Computed values

[DFT (PBEsol)] trigonal Ga2AlNP2 (space group P3m1): lowest optical phonon at the zone centre (negative if imaginary) = 81.20 cm⁻¹
[PET-OMAD-S (machine-learned potential)] CaAgGe (space group P-62m): lowest optical phonon at the zone centre (negative if imaginary) = 74.95 cm⁻¹
[rigid-ion Morse (force field)] wurtzite MgO (space group P63mc), -2.4% uniaxial strain along [1-100]: lowest optical phonon at the zone centre (negative if imaginary) = 146.6 cm⁻¹
[r2SCAN meta-GGA] trigonal Al3As2Sb (space group P3m1): lowest optical phonon at the zone centre (negative if imaginary) = 57.39 cm⁻¹
[SevenNet-l3i5+D3(BJ) (machine-learned potential)] trigonal GaAlP2 (space group P3m1), under 2 GPa pressure: lowest optical phonon at the zone centre (negative if imaginary) = 93.50 cm⁻¹
[DFT (PBEsol)] tetragonal Sn2GeSi5 (space group P-42m): lowest optical phonon at the zone centre (negative if imaginary) = 68.01 cm⁻¹
[DFT (PBEsol)] rhombohedral GaIn2AlO6 (space group R3): lowest optical phonon at the zone centre (negative if imaginary) = 137.3 cm⁻¹
[PBE+D3(BJ)] tetragonal BaBiSe2Br (space group I4mm): lowest optical phonon at the zone centre (negative if imaginary) = 17.80 cm⁻¹
[MACE-MPA-0 (machine-learned potential)] GaSe, two-dimensional crystal, +3% in-plane uniaxial strain perpendicular to the shortest lattice vector: lowest optical phonon at the zone centre (negative if imaginary) = 55.49 cm⁻¹
[PET-OMat-S (machine-learned potential)] orthorhombic Pt2GeSi (space group Pmc21): lowest optical phonon at the zone centre (negative if imaginary) = -33.20 cm⁻¹
[DFT (PBEsol)] rhombohedral YScIn2N4 (space group R-3m), under uniaxial strain of -1.5% in the [11-20] direction: lowest optical phonon at the zone centre (negative if imaginary) = 82.38 cm⁻¹, mean electronic relative permittivity = 8.991, long-wavelength refractive index (mean over directions) = 2.998
[DFT (PBE)] tetragonal CaPbZr2O6 (space group P4/mmm): lowest optical phonon at the zone centre (negative if imaginary) = -151.1 cm⁻¹, mean electronic relative permittivity = 5.685, long-wavelength refractive index (mean over directions) = 2.384, birefringence (extraordinary less ordinary index) = -0.043